PBEsol run on RbInAsH [P63mc] finished: bulk elastic modulus = 29 GPa
TASK run on GaAlIn2S4 [C2], at 4 gigapascals (remark: doubtful: so small a gap may close between the k-points) finished: calculated E_gap = 0.08 eV
PBEsol run on GaTi3 [I4/mmm] finished: enthalpy of formation = -0.34 eV/atom
r²SCAN run on CuCo6Ta [P4/mmm], under uniaxial strain of +1% in the [001] direction finished: total magnetic moment per atom = 0.94 μB/atom